First-principles data

PBEsol+DMFT predicts that rhombohedral Al3CoCu in R3m, rhombohedral has a largest lasting moment of a d shell in the paramagnet of 0.426 μB and a largest instantaneous moment of a d shell of 1.456 μB. PBEsol+DMFT gives a neutral P vacancy in SrCoZnP in P4/nmm (32-atom cell) a largest lasting moment of a d shell in the paramagnet of 0.224 μB and a largest instantaneous moment of a d shell of 1.390 μB. PBEsol+DMFT gives a Na substitutional on Ti in rocksalt NTi (1 in 27) a largest lasting moment of a d shell in the paramagnet of 0.107 μB and a largest instantaneous moment of a d shell of 1.428 μB. PBEsol+DMFT predicts that the trigonal N2OTi6(10-10) surface in P-31m, trigonal (4.5 Å film) has a largest lasting moment of a d shell in the paramagnet of 0.171 μB, a largest instantaneous moment of a d shell of 1.559 μB and a mass enhancement of the quasiparticles of 1.237. PBEsol+DMFT predicts that monoclinic Ca4CoMg2Rh3 in C2, monoclinic has a largest lasting moment of a d shell in the paramagnet of 1.000 μB, a largest instantaneous moment of a d shell of 1.495 μB and a mass enhancement of the quasiparticles of 1.982. PBEsol+DMFT gives tetragonal CoMn2V3 in P4/mmm, tetragonal a largest lasting moment of a d shell in the paramagnet of 0.817 μB and a largest instantaneous moment of a d shell of 1.935 μB. PBEsol+DMFT gives a Rh substitutional on Mo in scheelite-type MoO4Sr (25% Rh) a largest lasting moment of a d shell in the paramagnet of 0.565 μB and a largest instantaneous moment of a d shell of 1.529 μB. PBEsol+DMFT predicts that a Zn substitutional on Pt (next to 4 Au and 8 Pt) in tetragonal AuCrPt6 in P4/mmm, tetragonal (1 in 24) has a largest lasting moment of a d shell in the paramagnet of 3.286 μB and a largest instantaneous moment of a d shell of 3.581 μB. PBEsol+DMFT predicts that tetragonal BaFeLaNbO6 in I-4, tetragonal has a largest lasting moment of a d shell in the paramagnet of 3.806 μB and a largest instantaneous moment of a d shell of 3.836 μB. PBEsol+DMFT predicts that orthorhombic Mg3MnN3 in Cmcm, orthorhombic has a largest lasting moment of a d shell in the paramagnet of 2.219 μB and a largest instantaneous moment of a d shell of 2.623 μB. PBEsol+DMFT predicts that tetragonal Co8Ga in I4/mmm, tetragonal has a largest lasting moment of a d shell in the paramagnet of 0.706 μB and a largest instantaneous moment of a d shell of 1.578 μB. PBEsol+DMFT gives tetragonal AgAl2Co2 in I4/mmm, tetragonal a largest lasting moment of a d shell in the paramagnet of 0.545 μB, a largest instantaneous moment of a d shell of 1.458 μB and a mass enhancement of the quasiparticles of 2.048.